Computed values

Calculations on a complex of a nitrogen-site vacancy and a magnesium dopant on a boron site (V_N–Mg_B) in h-BN (P63/mmc, no. 194) (at the measured lattice, charge -1, spin 1/2, about Cs symmetry, nucleus: B with 2 N at 1.46 to 1.55 Å, with the most spin, mean of 2 alike) with HSE06 hybrid DFT (remark: in a test radical the isotropic part was over 25% off the all-electron value) yield a smallest-magnitude principal value of the ¹¹B hyperfine tensor of 0.55 MHz, a ¹¹B principal hyperfine component A2 (intermediate in magnitude) of -1.28 MHz, a boron-11 HFC principal value (largest in magnitude) of 49.9 MHz and a core-polarization correction to the ¹¹B Fermi-contact hyperfine coupling of -22.1 MHz.